We ran r2SCAN meta-GGA on CaGe2Rh2 in I4/mmm and found that its density of states within about 0.2 eV of the Fermi energy is 0.290 states/eV per atom, its free-carrier plasma energy averaged over all directions is 4.334 eV, its ωp (basal plane) is 3.814 eV, its bare c-axis plasma frequency ωp,c is 5.220 eV, its ρ0λ averaged over transport directions is 18.76 10⁻¹⁶ Ω m² and its in-plane ρλ product is 21.94 10⁻¹⁶ Ω m².

When BaCu2Sb2 in P4/nmm is calculated with DFT (PBEsol), the lowest zone-center optical phonon frequency (negative if imaginary) is 22.50 cm^-1.